Calculated properties

Q: What does r2SCAN give for orthorhombic zirconium tantalum carbide Zr3TaC4 (#65)?
A: The net transport spin polarization along the majority-spin direction is 0.00 %, the minimum plasma frequency over all directions is 5.20 eV, the largest principal value of the plasma frequency tensor is 5.26 eV, the ρλ product is 14.9 10⁻¹⁶ Ω m², the resistivity–mean free path product along the most favorable axis is 14.6 10⁻¹⁶ Ω m² and the resistivity × electron MFP, worst axis is 15.0 10⁻¹⁶ Ω m².